surface reaction Si(CH3)3(OC(CH3)(CHC(CH3)(O)))(ads) → acac(ads) + Si(CH3)3(ads) on Mo(110), acac: acetylacetonate
functional: r2SCAN+rVV10//rev-vdW-DF2
remark: the same calculation in rev-vdW-DF2 missed its lab check; it probably has a faster way to split
activation barrier from the adsorbed reactant: 0.69 eV
energy of the transition state relative to the gas-phase reactant: -3.07 eV

cyclo[CCH(O)CH2CH2CCHCH2CH2]_ads → cyclo[CCH(O)CH2CH2CCHCH2CH]_ads + H_ads at the ruthenium (0001) surface
functional: RPBE//rev-vdW-DF2
activation barrier from the adsorbed reactant: 0.38 eV